Crystal; Symmetry; Theory; Result
tetragonal Sc-Nb-Ni-Sn compound ScNbNi₂Sn₂; No. 115; r2SCAN; "volumetric mass density 7.44 g cm⁻³; energy relative to competing phases 39 meV/atom; atomization energy per atom 4.92 eV atom⁻¹; DOS(E_F) 0.18 per eV per atom"
Na2Fe(SO4)F2; C2/c; r2SCAN; "volumetric mass density 3.24 g cm⁻³; energy relative to competing phases 58 meV/atom; atomization energy per atom 4.36 eV atom⁻¹"